Within DFT (PBEsol), a neutral vacancy on the O sublattice (next to 1 Mg, 2 Si and 1 Zn) in MgZnSiO4 in Imma (28-site supercell, all Δμ = 0 relative to the elemental phases) is found to have a formation energy of 5.7 eV.

A neutral vacancy on the Pd sublattice (next to 3 Ag, 3 Pd and 5 Sn) in Pd2AgSn2 in P3m1 (30-site supercell, all Δμ = 0 relative to the elemental phases) was studied in rSCAN (remark: doubtful: it includes the strain energy of another functional's geometry), where its formation energy equals 0.7 eV.

A neutral vacancy on the Te sublattice in a sheet of HfSeTe (48-site supercell, all Δμ = 0 relative to the elemental phases) was studied in DFT (r2SCAN) (remark: doubtful: it includes the strain energy of another functional's geometry), where its formation energy equals 2.5 eV.

Within MACE-MPA-0 (machine-learned potential), a neutral vacancy on the S sublattice (site 3 of 3) in ordered MoS1.5Te0.5 in P3m1 (24-site supercell, all Δμ = 0 relative to the elemental phases) (remark: doubtful: it includes the strain energy of another functional's geometry) is found to have a formation energy of 2.7 eV.

Within PET-OMat-S+D3(BJ) (machine-learned potential), a neutral Te-on-Se antisite in Al2TeSe in R3m (28-atom cell, from the pure elements) is found to have a formation energy of 0.6 eV.

A neutral Ga-on-In antisite defect (site 1 of 2) in ordered In0.4Ga0.4Al0.2As in R3m (40-site supercell, all Δμ = 0 relative to the elemental phases) was studied in MACE-MPA-0 (machine-learned potential), where its formation energy equals -0.3 eV.

A neutral S vacancy (site 4 of 4) in Sn4S5TeSe2 in Cm (24-atom cell, from the pure elements) was studied in DFT-LDA (remark: doubtful: it includes the strain energy of another functional's geometry), where its formation energy equals 1.6 eV.

A neutral vacancy on the Ge sublattice (next to 4 Ge) in ordered Si0.5Ge0.375Sn0.125 in P3m1 (32-site supercell, all Δμ = 0 relative to the elemental phases) was studied in PET-OMat-S (machine-learned potential), where its formation energy equals 2.4 eV.